Calculated properties

[HSE06 hybrid DFT] N on O's site near the interface of amorphous Al2O3 on amorphous InGaZnO4, 2.7 Å into the amorphous InGaZnO4 from interface 2, at a site bonded to 1 Ga + 2 In + 1 Zn (remark: one site in one model; the defect moves or rebonds away from this site; not converged with the cell's size; an unsure charge correction; this method missed its lab check): trap energy ET − EV for the +5/+4 transition, with respect to the a-InGaZnO4 valence band = 1.34 eV, E_CBM(a-InGaZnO4) − ε(+5/+4) = 1.29 eV, trap energy ET − EV for the +5/+4 transition, with respect to the a-Al2O3 valence band = 1.23 eV, E_CBM(a-Al2O3) − ε(+5/+4) = 4.20 eV
[HSE06 hybrid DFT] substitutional C on an O site with added H near the amorphous SiO2/amorphous InGaZnO4 interface, at a depth of 4.0 Å in amorphous InGaZnO4 from interface 1 (remark: one site in one model; one charge is only metastable; the passivant doesn't stay bonded at the defect; includes a wider rearrangement of the stack; an unsure charge correction; its depth differs with its charge; this method missed its lab check): trap energy ET − EV for the +7/+6 transition, with respect to the a-InGaZnO4 valence band = 4.21 eV, trap energy ET − EV for the +5/+4 transition, with respect to the a-InGaZnO4 valence band = 5.20 eV